DFT results

| formula | system | method | remark | N 1s core-level binding energy (CLBE, from the surface's pre-adsorption vacuum level, aligned to one measured peak) [eV] | N 1s BE shift from the substrate signal [eV] |
|---|---|---|---|---|---|
| β-Si3N4(0001) (6.0 NH2/nm², 6.0 NH/nm²) | surface N atom (bonded to 2 H and 2 Si; donating 2 H bonds to N; 1.4 Å below the adsorbate-free surface's top heavy atom) beside the adsorbed product of the step N-H* + WF6 → N-WF5* + HF, coverage 0.67 × 10¹⁴ cm⁻² | PBEsol ΔSCF on r2SCAN+rVV10 geometries | its lab check passed, but had no case like this; the product may have lower forms | 402.89 | 2.33 |